First-principles data

crystal & space group & system & theory & remark & minimum Al-As bond length in the core [angstrom] & longest Al–As bond length in the core [angstrom] \\
\hline
AlAs & F-43m & perfect screw dislocation, Burgers vector 1/2⟨110⟩, line along ⟨110⟩, core structure: shuffle set, in the middle of a six-membered ring, dipole array with cores 20 Å apart & r²SCAN & not checked against measurements & 2.39 & 2.67 \\